Simulation summary

1. Sr2HfNbS6 (P4/mmm): HSE06 theoretical band gap 0.00 eV
2. ordered AlAs$_{0.2}$Sb$_{0.8}$ (I$\bar{4}$, tetragonal): HSE12 theoretical band gap 2.02 eV
3. ZrCoZn$_5$ intermetallic (P4/mmm, tetragonal): HSE06 theoretical band gap 0.00 eV
4. MnRh$_2$Se$_4$ (manganese rhodium selenide) (C2/m, monoclinic): PBEsol+DMFT theoretical band gap 0.28 eV
5. Cu$_4$P$_3$S$_4$ (P$\bar{1}$, triclinic), -0.8% (001) biaxial strain: HSE06 theoretical band gap 2.02 eV
6. AuMnS$_2$ (gold manganese sulfide) (C2/c, monoclinic), constrained to the AuCoS$_2$ lattice: PBEsol+DMFT theoretical band gap 0.00 eV
7. BaHfAsPO8 (Cm), +1.6% biaxial strain in the (100) plane: mBJ theoretical band gap 6.29 eV
8. Ti$_6$O (titanium oxide) (P$\bar{3}$1m, trigonal), +1% uniaxial strain parallel to [0001]: PBEsol+DMFT theoretical band gap 0.00 eV